Simulation summary

At the DFT (r2SCAN) level, SiO₂ (space group P3₁21) (α-quartz structure, in shear on (0001) along [-12-10], other stresses relaxed) (remark: not checked against measurements; the indices depend on the axes' setting, which may be turned 180° about c from the usual one; approximate; only a few wavevectors were tested) shows a true stress at the onset of the first instability (elastic) of 6.72 GPa and an engineering shear strain γ at first instability of 13.0 %. According to DFT (r2SCAN), Al2O3 (space group R-3c) (corundum-type structure, in compression along [0001], other stresses relaxed) (remark: not checked against measurements; approximate; only a few wavevectors were tested) has a true stress at the onset of the first instability (elastic) of 113.7 GPa and a compressive engineering strain at first instability of 22.9 %. According to DFT (r2SCAN), ZnO (space group P63mc) (wurtzite structure, in shear on (10-10) along [0001], other stresses relaxed) (remark: not checked against measurements; approximate; only a few wavevectors were tested) has a true stress at the onset of the first instability (elastic) of 11.0 GPa and an engineering shear strain γ at first instability of 29.9 %. At the DFT (r2SCAN) level, TiSi₂ (space group Fddd) (C54 structure, axes b < a < c, in compression along [010], other stresses relaxed) (remark: not checked against measurements; approximate; only a few wavevectors were tested) shows a Cauchy stress at the first lattice instability (soft-phonon type) of 53.3 GPa and a compressive engineering strain at first instability of 13.2 %. At the DFT (r2SCAN) level, TiN (space group Fm3̄m) (in tension along [110], other stresses relaxed) (remark: not checked against measurements; approximate; only a few wavevectors were tested) shows a Cauchy stress at the first lattice instability (soft-phonon type) of 41.8 GPa and an engineering strain at which the crystal first becomes unstable in tension of 12.5 %. According to DFT (r2SCAN), Ir (space group Fm3̄m) (under a constant hydrostatic pressure of 8 GPa, in tension along [100], other stresses relaxed, stress and strain counted from the hydrostatic state) (remark: not checked against measurements; approximate; only a few wavevectors were tested) has a Cauchy stress at the first lattice instability (soft-phonon type) of 45.4 GPa and an engineering strain at which the crystal first becomes unstable in tension of 11.3 %. At the DFT (r2SCAN) level, GaAs (space group F4̄3m) (in uniaxial strain normal to (111), lateral lattice held) (remark: not checked against measurements; approximate; only a few wavevectors were tested) shows a true stress at the onset of the first instability (elastic) of 12.7 GPa and an engineering strain at which the crystal first becomes unstable in tension of 14.3 %. According to DFT (r2SCAN), WSi₂ (space group I4/mmm) (C11b structure, in tension along [110], other stresses relaxed) (remark: not checked against measurements; approximate; only a few wavevectors were tested) has a Cauchy stress at the first lattice instability (soft-phonon type) of 34.5 GPa and an engineering strain at which the crystal first becomes unstable in tension of 11.0 %. According to DFT (r2SCAN), Al (space group Fm3̄m) (in shear on (110) along [1-10], other stresses relaxed) (remark: not checked against measurements; approximate; only a few wavevectors were tested) has a Cauchy stress at the first lattice instability (soft-phonon type) of 6.04 GPa and an engineering shear strain γ at first instability of 19.6 %. According to DFT (r2SCAN), Cu (space group Fm3̄m) (in compression along [111], other stresses relaxed) (remark: not checked against measurements; approximate; only a few wavevectors were tested) has a true stress at the onset of the first instability (elastic) of 27.3 GPa and a compressive engineering strain at first instability of 12.3 %. At the DFT (r2SCAN) level, NiAl (space group Pm3̄m) (under a constant hydrostatic pressure of 8 GPa, in tension along [111], other stresses relaxed, stress and strain counted from the hydrostatic state) (remark: not checked against measurements; approximate; only a few wavevectors were tested) shows a Cauchy stress at the first lattice instability (soft-phonon type) of 28.1 GPa and an engineering strain at which the crystal first becomes unstable in tension of 14.5 %. According to DFT (r2SCAN), MoSi₂ (space group I4/mmm) (C11b structure, under a constant hydrostatic pressure of 8 GPa, in tension along [001], other stresses relaxed, stress and strain counted from the hydrostatic state) (remark: not checked against measurements; approximate; only a few wavevectors were tested) has a Cauchy stress at the first lattice instability (soft-phonon type) of 36.6 GPa and an engineering strain at which the crystal first becomes unstable in tension of 10.1 %. At the DFT (PBEsol) level, Fe (space group Im3̄m) (in tension along [111], other stresses relaxed) (remark: not checked against measurements; approximate; only a few wavevectors were tested) shows a true stress at the onset of the first instability (elastic) of 31.5 GPa and an engineering strain at which the crystal first becomes unstable in tension of 23.5 %. At the DFT (r2SCAN) level, RuAl (space group Pm-3m) (in tension along [221], other stresses relaxed) (remark: not checked against measurements; run without spin, though a magnetic state lies lower at the highest stress; approximate; only a few wavevectors were tested) shows a Cauchy stress at the first lattice instability (soft-phonon type) of 25.3 GPa and an engineering strain at which the crystal first becomes unstable in tension of 13.7 %. At the DFT (r2SCAN) level, Mo (space group Im3̄m) (under a constant hydrostatic tension of 2 GPa, in tension along [111], other stresses relaxed, stress and strain counted from the hydrostatic state) (remark: not checked against measurements; approximate; only a few wavevectors were tested) shows a Cauchy stress at the first lattice instability (soft-phonon type) of 30.4 GPa and an engineering strain at which the crystal first becomes unstable in tension of 21.8 %. At the DFT (r2SCAN) level, InP (space group F4̄3m) (under a constant hydrostatic pressure of 4 GPa, in tension along [111], other stresses relaxed, stress and strain counted from the hydrostatic state) (remark: not checked against measurements; approximate; only a few wavevectors were tested) shows a Cauchy stress at the first lattice instability (soft-phonon type) of 16.7 GPa and an engineering strain at which the crystal first becomes unstable in tension of 16.6 %. At the DFT (r2SCAN) level, Au (space group Fm3̄m) (in tension along [111], other stresses relaxed) (remark: not checked against measurements; approximate; only a few wavevectors were tested) shows a true stress at the onset of the first instability (elastic) of 3.51 GPa and an engineering strain at which the crystal first becomes unstable in tension of 5.0 %. At the DFT (r2SCAN) level, ZrO₂ (space group P4₂/nmc) (tetragonal structure, in shear on (010) along [100], other stresses relaxed) (remark: not checked against measurements; approximate; only a few wavevectors were tested) shows a true stress at the onset of the first instability (elastic) of 12.3 GPa and an engineering shear strain γ at first instability of 7.5 %. According to DFT (r2SCAN), CoSi2 (space group Fm-3m) (fluorite-type structure, in tension along [110], other stresses relaxed) (remark: not checked against measurements; approximate; only a few wavevectors were tested) has a true stress at the onset of the first instability (elastic) of 28.6 GPa and an engineering strain at which the crystal first becomes unstable in tension of 13.8 %.